Computed values

NiPd6Ta2 in Fmmm
functional: r²SCAN
Ta–Pd nearest-neighbor distance: 2.61 Å
Ta–Ni nearest-neighbor distance: 2.65 Å

CoGaRhZn in F-43m
functional: r²SCAN
Co–Ga nearest-neighbor distance: 2.55 Å
Co–Zn nearest-neighbor distance: 2.55 Å
Rh–Zn nearest-neighbor distance: 2.55 Å

Ca3Cd2Tl in Cmmm
functional: r²SCAN
Ca–Cd nearest-neighbor distance: 3.30 Å
Ca–Tl nearest-neighbor distance: 3.31 Å

GeNa8O18Si6 in R-3m
functional: r²SCAN
Si–O nearest-neighbor distance: 1.57 Å
Ge–O nearest-neighbor distance: 1.90 Å
Na–O nearest-neighbor distance: 2.23 Å

AgBi2La in P4/nmm
functional: r2SCAN+rVV10
Ag–Bi nearest-neighbor distance: 2.95 Å
shortest Bi–Bi distance: 3.21 Å
La–Bi nearest-neighbor distance: 3.33 Å

TaVRh in P4mm
functional: r²SCAN
shortest V–V distance: 2.55 Å
V–Rh nearest-neighbor distance: 2.59 Å
Ta–V nearest-neighbor distance: 2.69 Å
Ta–Rh nearest-neighbor distance: 2.71 Å

F6LiNa2V in P21/c
functional: r2SCAN+U
V–F nearest-neighbor distance: 1.94 Å
Li–F nearest-neighbor distance: 2.02 Å
Na–F nearest-neighbor distance: 2.27 Å

La7NiPt4 in Cm
functional: r²SCAN
La–Ni nearest-neighbor distance: 2.82 Å
La–Pt nearest-neighbor distance: 2.93 Å